Calculated properties

[DD-PBE0 on HSE06 geometries] diamond cubic Si (Fd-3m), substitutional Zn adjacent to substitutional C, charge -1, spin 1/2, about Cs symmetry, nucleus: Si with 4 Si at 2.36 to 2.38 Å, 3.9 Å from the atom with the most spin, mean of 2 alike: net spin within the atom's Voronoi cell = 0.032 electrons
[r2SCAN ΔSCF on r2SCAN+rVV10 geometries] hydroxylated monoclinic HfO2(-111), with 2.3 terminal OH and 2.3 bridging OH per nm², F atom (bonded to Hf; one of 2 alike) of intact adsorbed HfF4, coverage 0.76 per nm² (remark: not checked against measurements): ΔBE(F 1s) vs. F bonded to Hf in HfF₄(g) = -3.26 eV, initial-state term of ΔE_B(F 1s) relative to F attached to Hf in HfF₄ gas = -1.95 eV, screening contribution to the F 1s binding energy shift with respect to F bound to Hf in gaseous HfF₄ = -1.31 eV
[ωB97M(2)//PBE0-D3(BJ)] the gas-phase reaction TeH(iBu) → Te + isobutane (remark: not checked against measurements; the products need a change of spin): ΔH‡_298K for a single step = 160.3 kJ/mol
[r2SCAN+rVV10] F-covered cubic TaN(100) at a coverage of 5.2 F atoms/nm², starting from the clean surface, surface area of 0.77 nm² per cell (remark: from a provisional projection; r2SCAN+rVV10's magnetism here may be an artefact; the starting surface has a lower form): initial mean ICOHP of intact Ta–N backbonds, surface Ta later bonded to 1 added F = -4.08 eV, mean ICOHP of remaining tantalum–nitrogen back bonds after the modification at surface Ta attached to 1 added F = -3.89 eV
[rev-vdW-DF2//r2SCAN+rVV10] Co(0001) with 4.8 Cl per nm² on its terrace, etch step *CoCl2 + *Cl → CoCl3(g) (the Co is an adatom, and takes Cl from the terrace), 0.84 nm² cell (remark: not checked against measurements; the open-shell product is less sure): ΔE_rxn (to separated products) = 3.91 eV, E_des(product) = 3.79 eV
[ωB97M-V//ωB97X-D3(BJ)] electron-impact production of F⁺ from gaseous BiF with neutral Bi and 2 free electrons in the final state (remark: not checked against measurements): thermodynamic threshold (T = 0 K) = 21.39 eV
[r2SCAN on r2SCAN+rVV10 geometries] Ir(111)-(2×2) with 0.25 ML of O in fcc sites, Cl atom (in Cl4Ta; bonded to Ta, and to Ir of the surface; Cl-Ta 2.79 Å, Cl-surface Ir 2.37 Å) of reacted TaCl5 (split into Cl4Ta (on Ir and O) and Cl (on Ir)), adsorbate coverage of 0.98 per nm² (remark: other products may be lower): ground-state Bader charge of Cl = -0.45 e, Bader charge on core-ionised Cl, counting the hole's positive charge = 0.02 e, increase in the adsorbate's Bader electron population with the core hole (an overestimate of the charge transfer) = 0.68
[r²SCAN] Al vacancy on Al/Ni-terminated D513 Ni2Al3(01-11), bulk-terminated, minimum-surface-energy termination (remark: not checked against measurements; its lowest form is Ni vacancy plus Ni on Al's site; a lower form of the defect may exist; this ideal face wouldn't be stable in equilibrium): ν_0 across [100] from the Vineyard formula = 7.2 THz, imaginary frequency of the transition state across [100] (absolute value) = 2.9 THz
[LAK ΔSCF on r2SCAN geometries] metal-insulator-metal stack (amorphous HfO₂, TiN(001) electrodes, O excess of 5.2 atoms/nm²), Hf atom (bonded to 6 O at 1.95 to 2.20 Å; bonded to the added O; 3.9 Å into the amorphous HfO2 from the electrode's outer plane) at interstitial O (4.3 Å into the amorphous HfO2 from the electrode's outer plane) in a stack (remark: atoms' shifts narrowly missed their lab check; one small model of the interface; the stack has a lower, rebuilt form; includes a wider rearrangement of the stack; atoms move off their sites; the frozen core made Hf's shifts 21% too large in test molecules): E_B(Hf 4f, with defect) − E_B(Hf 4f, same atom without defect) = -0.19 eV
[HSE06] FeSi-type RuSi, interstitial Zn (remark: a lower state may be missing; a further charge may be stable; this method missed its lab check): q_max (stable charge states) = 2 e, lowest thermodynamically stable charge state = 0.00 e
[transition-state theory on optB88-vdW//r2SCAN+rVV10] amorphous Si₃N₄ surface with 4.3 NH₂ nm⁻² and 4.3 NH nm⁻², reaction [C2H2N3]* + Mo(CO)6 → [C2H2N3]Mo(CO)5* + CO at a full inhibitor layer of 1,2,4-triazole (bound by triazole + NH2* → C2H2N3* + NH3; 3.4 per nm²), less one molecule per cell,, 10 Pa gas pressure, 1.16 nm² cell (remark: not checked against measurements; its edge-sharing tetrahedra may be unusually reactive; one patch of a glass that a learned potential made; the slab has a lower form; with estimated vibrations): Arrhenius activation energy at 250 °C, relative to the adsorbed state = 1.31 eV, log10 of the rate constant from the adsorbed state in s⁻¹ at 250 °C = 0.3, common logarithm of the rate coefficient for the reverse process (per second) at 250 °C = 4.2, Arrhenius activation energy of the gaseous product's desorption step, 250 °C = 0.26 eV, log10 of the rate coefficient for desorption of the gaseous product in s⁻¹ at 250 °C = 11.9, log10 of the reactive sticking coefficient at 250 °C = -8.8
[r2SCAN+rVV10] one Cr atom on free-standing pristine monolayer 1T-PtSe2 (remark: not checked against measurements; may not be converged; a trap on the path costs more to leave; assumes that the spin changes freely): through-plane migration barrier across the sheet from the landing site = 0.65 eV